three-step thermal ALD of Ir on Ir(111) ([Ir(cod)(EtCp)] → O₂ → H₂), doses: 10 Pa for 2 s then 100 Pa for 10 s then 100 Pa for 10 s, with 5 s purges, cod: 1,5-cyclooctadiene
functional: a mean-field microkinetic model on RPBE//rev-vdW-DF2 (worse than guessing on published processes)
remark: this model missed its lab check; the model has no sink for the precursor's carbon, so any that stays limits growth; etching; that may be false, as this functional puts deposition too far uphill; etching may be this functional's error
net Ir loading per cycle at T = 100 °C: -40 atoms/nm²
net Ir loading per cycle at T = 200 °C: -1300 atoms/nm²
net Ir loading per cycle at T = 300 °C: -12000 atoms/nm²
net Ir loading per cycle at T = 400 °C: -49000 atoms/nm²